* C2H4N3⁺(aq), singlet, protonated at ring N ×2; ligand, in any protonation state: 1,2,3-triazole: B3LYP-D4/C-PCM with 12 explicit outer waters mean number of hydrogen bonds accepted from the solute by outer-shell water molecules 2, mean count of accepted hydrogen bonds from outer-sphere water 1
* C3H6NO2S⁻(aq), singlet, protonated at thiol S; ligand, in any protonation state: L-cysteinate: B3LYP-D4/C-PCM with 12 explicit outer waters mean number of hydrogen bonds accepted from the solute by outer-shell water molecules 0.3, mean count of accepted hydrogen bonds from outer-sphere water 7
* H2CO3(aq), singlet, protonated at O ×2; ligand, in any protonation state: carbonate: B3LYP-D4/C-PCM with 12 explicit outer waters mean number of hydrogen bonds accepted from the solute by outer-shell water molecules 2, mean count of accepted hydrogen bonds from outer-sphere water 2.3
* C4H6O4(aq), singlet, protonated at carboxyl O ×2; ligand, in any protonation state: succinate: B3LYP-D4/C-PCM with 12 explicit outer waters mean number of hydrogen bonds accepted from the solute by outer-shell water molecules 2, mean count of accepted hydrogen bonds from outer-sphere water 4
* aqueous C3H8NO3⁺, singlet, protonated at alcohol O, amine N and carboxyl O; ligand, in any protonation state: L-serinate: B3LYP-D4/C-PCM with 12 explicit outer waters mean number of hydrogen bonds accepted from the solute by outer-shell water molecules 5, mean count of accepted hydrogen bonds from outer-sphere water 2.3
* aqueous N2H6²⁺, singlet, protonated at amine N ×2; ligand, in any protonation state: hydrazine: B3LYP-D4/C-PCM with 12 explicit outer waters mean number of hydrogen bonds accepted from the solute by outer-shell water molecules 6, mean count of accepted hydrogen bonds from outer-sphere water 0.0
* C6H6N3⁺(aq), singlet, protonated at ring N ×2; ligand, in any protonation state: benzotriazole: B3LYP-D4/C-PCM with 12 explicit outer waters mean number of hydrogen bonds accepted from the solute by outer-shell water molecules 2, mean count of accepted hydrogen bonds from outer-sphere water 1
* aqueous C6H6O2, singlet, protonated at phenolic O ×2; ligand, in any protonation state: catecholate: B3LYP-D4/C-PCM with 12 explicit outer waters mean number of hydrogen bonds accepted from the solute by outer-shell water molecules 2, mean count of accepted hydrogen bonds from outer-sphere water 3
* C3H8NO2S⁺(aq), singlet, protonated at amine N, carboxyl O and thiol S; ligand, in any protonation state: L-cysteinate: B3LYP-D4/C-PCM with 12 explicit outer waters mean number of hydrogen bonds accepted from the solute by outer-shell water molecules 3.3, mean count of accepted hydrogen bonds from outer-sphere water 2.3
* aqueous HP2O7³⁻, singlet, protonated at phosphoryl O; ligand, in any protonation state: pyrophosphate: B3LYP-D4/C-PCM with 12 explicit outer waters mean number of hydrogen bonds accepted from the solute by outer-shell water molecules 0.7, mean count of accepted hydrogen bonds from outer-sphere water 12.3
* CH4N5⁺(aq), singlet, protonated at ring N ×2; ligand, in any protonation state: 5-aminotetrazolate: B3LYP-D4/C-PCM with 12 explicit outer waters (remark: a structure keeps a stray imaginary mode) mean number of hydrogen bonds accepted from the solute by outer-shell water molecules 3.7, mean count of accepted hydrogen bonds from outer-sphere water 1
* aqueous C2H5NO2, singlet, protonated at amine N; ligand, in any protonation state: glycinate: B3LYP-D4/C-PCM with 12 explicit outer waters mean number of hydrogen bonds accepted from the solute by outer-shell water molecules 2.7, mean count of accepted hydrogen bonds from outer-sphere water 3.7
* C9H7NO(aq), singlet, protonated at phenolic O; ligand, in any protonation state: 8-hydroxyquinolinate: B3LYP-D4/C-PCM with 12 explicit outer waters mean number of hydrogen bonds accepted from the solute by outer-shell water molecules 1, mean count of accepted hydrogen bonds from outer-sphere water 3.3
* aqueous HS2O3⁻, singlet, protonated at S; ligand, in any protonation state: thiosulfate: B3LYP-D4/C-PCM with 12 explicit outer waters (remark: a structure keeps a stray imaginary mode) mean number of hydrogen bonds accepted from the solute by outer-shell water molecules 0.7, mean count of accepted hydrogen bonds from outer-sphere water 5.7
* aqueous C9H8NO⁺, singlet, protonated at phenolic O and ring N; ligand, in any protonation state: 8-hydroxyquinolinate: B3LYP-D4/C-PCM with 12 explicit outer waters mean number of hydrogen bonds accepted from the solute by outer-shell water molecules 2, mean count of accepted hydrogen bonds from outer-sphere water 1.3
* C3H5N2⁺(aq), singlet, protonated at ring N ×2; ligand, in any protonation state: imidazole: B3LYP-D4/C-PCM with 12 explicit outer waters mean number of hydrogen bonds accepted from the solute by outer-shell water molecules 2, mean count of accepted hydrogen bonds from outer-sphere water 0.0
* H2PO4⁻(aq), singlet, protonated at phosphoryl O ×2; ligand, in any protonation state: phosphate: B3LYP-D4/C-PCM with 12 explicit outer waters mean number of hydrogen bonds accepted from the solute by outer-shell water molecules 2, mean count of accepted hydrogen bonds from outer-sphere water 7
* aqueous C4H5O5⁻, singlet, closed by a hydrogen bond from an acidic OH to another of its oxygens, protonated at alcohol O and carboxyl O; ligand, in any protonation state: L-malate: B3LYP-D4/C-PCM with 12 explicit outer waters mean number of hydrogen bonds accepted from the solute by outer-shell water molecules 0.3, mean count of accepted hydrogen bonds from outer-sphere water 6.7
* aqueous C3H5O3⁻, singlet, protonated at alcohol O; ligand, in any protonation state: L-lactate: B3LYP-D4/C-PCM with 12 explicit outer waters mean number of hydrogen bonds accepted from the solute by outer-shell water molecules 0.7, mean count of accepted hydrogen bonds from outer-sphere water 5.7
* C2H3O2⁻(aq), singlet; ligand, in any protonation state: acetate: B3LYP-D4/C-PCM with 12 explicit outer waters mean number of hydrogen bonds accepted from the solute by outer-shell water molecules 0.0, mean count of accepted hydrogen bonds from outer-sphere water 5.3
* C10H9N2⁺(aq), singlet, protonated at ring N; ligand, in any protonation state: 2,2′-bipyridine: B3LYP-D4/C-PCM with 12 explicit outer waters (remark: a structure keeps a stray imaginary mode) mean number of hydrogen bonds accepted from the solute by outer-shell water molecules 1, mean count of accepted hydrogen bonds from outer-sphere water 1
* hydrated C4H2O4²⁻ ion in solution, singlet; ligand, in any protonation state: maleate: B3LYP-D4/C-PCM with 12 explicit outer waters mean number of hydrogen bonds accepted from the solute by outer-shell water molecules 0.0, mean count of accepted hydrogen bonds from outer-sphere water 8.7
* aqueous H3NSO3, singlet, protonated at amide N; ligand, in any protonation state: sulfamate: B3LYP-D4/C-PCM with 12 explicit outer waters mean number of hydrogen bonds accepted from the solute by outer-shell water molecules 3, mean count of accepted hydrogen bonds from outer-sphere water 4
* C4H7NO4(aq), singlet, protonated at amine N and carboxyl O; ligand, in any protonation state: iminodiacetate: B3LYP-D4/C-PCM with 12 explicit outer waters mean number of hydrogen bonds accepted from the solute by outer-shell water molecules 3, mean count of accepted hydrogen bonds from outer-sphere water 6